Sr2Zn2Si3 [Cmcm]
functional: r2SCAN
interband imaginary permittivity ε″ at 3 eV: 20
interband imaginary permittivity ε″ at 5 eV: 6.6